crystal  space group  system  method  remark  result
hexagonal Ru  P6_3/mmc, hexagonal  oxygen interstitial  r2SCAN  -  relaxation volume (216-site supercell) 11.6 Å³; distance from the defect atom to the nearest Ru atom 1.88 Å; Bader charge of the O defect atom -0.98 e
polar o-phase (Pca21) HfO2 (001) film with 6 layers of metal ions and vacuum on both sides  -  bulk P ∥ c, 1×2 cell, 2 × [OH⁻(ads) on the +P face, H⁺(ads) on the −P face] + 1 Ba_Hf + 1 V_O per 52 Å² cell, central layers doped  one-shot HSE06 on r²SCAN+rVV10 orbitals and geometries  not checked against measurements; the doped film is only metastable; includes a lasting rearrangement of the host  solution energy (taking up rock-salt BaO and giving off monoclinic HfO2) 0.458 eV per Ba
a-InGaZnO4 at a low density of 4.75 g/cm³  -  O atom (bonded to 1 In and 2 Ga; 3.01 Å from the defect) at an O vacancy (charge +2; the missing O was bonded to 1 In and 2 Zn; nearest metals In at 2.3 Å, Zn at 2.5 Å, Zn at 2.8 Å, Ga at 3.2 Å and Ga at 3.4 Å)  r2SCAN  not checked against measurements; a learned potential made the glass; without the cell's charged background, about 0.2 eV higher per unit of positive charge; with the core hole its sign may differ  initial-state O 1s binding-energy shift (relative to its element's mean in the defect-free film) 0.02 eV; initial-state O 1s binding-energy shift (relative to the same atom without the defect) 0.19 eV
aqueous cleavage of the Si-O bond of Si(OSi(OH)3)(OH)2-OSi(OH)3 (a cluster model of SiO2) by acid hydrolysis with H3O⁺  -  3 added explicit waters, c(etchant) = 1 mol/L, along the associative path  ωB97M-V/C-PCM//B3LYP-D4  this method missed its lab check; the change with temperature is unreliable; probably too high, as the hydronium must stay beside the bond  log10 of the Eyring rate per bond in s⁻¹ (80 °C, 1 mol/L of etchant) -0.4; log10 of the Eyring rate per bond in s⁻¹ (160 °C, 1 mol/L of etchant) 0.0
native oxide of molybdenum, modeled as amorphous MoO3 with 4.1 OH per nm²  -  reaction OH* + Hacac → acac* + H2O (Hacac = acetylacetone (enol)), 1.46 nm² periodic slab, gas held at 10 Pa  transition-state theory on HSE06-D3(BJ)//r²SCAN+rVV10  r2SCAN+rVV10 missed its lab check on sticking probabilities; a structure isn't fully relaxed; an upper limit; one patch of a glass that a learned potential made  log10 of the net rate per site in s⁻¹, ignoring competing reactions (150 °C) 4.0; log10 of the net rate per site in s⁻¹, ignoring competing reactions (250 °C) 3.2; log10 of the net rate per site in s⁻¹, ignoring competing reactions (350 °C) 2.5; log10 of the net rate per site in s⁻¹, ignoring competing reactions (450 °C) 2.0
macedonite (PbTiO3)  -  hafnium substituting for lead  HSE06  a further charge may be stable  highest stable charge 2 e; lowest stable charge 0.00 e
gallium zinc oxide (amorphous, 5 Ga per 1 Zn)  -  O atom (neighbours Ga at 1.96 Å (which has 4 O), Ga at 1.96 Å (5 O), Ga at 2.01 Å (5 O), Ga at 2.12 Å (4 O); 2.38 Å from the defect) at an O vacancy (charge +1; the missing O was bonded to 2 Ga and 1 Zn; nearest metals Ga at 1.6 Å, Ga at 1.7 Å, Zn at 2.2 Å, Ga at 2.9 Å and Ga at 3.2 Å)  LAK on r²SCAN geometries  not checked against measurements; a learned potential made the glass; this form is never the stable one in HSE06  isotropic ¹⁷O hyperfine coupling -157 MHz; principal ¹⁷O hyperfine value (smallest in size) -136 MHz; principal ¹⁷O hyperfine value (middle in size) -136 MHz; principal ¹⁷O hyperfine value (largest in size) -198 MHz
wurtzite GaN  -  pair made of a hydrogen interstitial and tin substituting for gallium, charge 0, atom: N with 3 Ga at 1.96 to 1.97 Å and 1 Sn at 2.11 Å, 2.1 Å from the defect  HSE06 ΔSCF on r²SCAN geometries  such values missed their lab check  core-level N 1s binding-energy shift (relative to the perfect crystal) 0.22 eV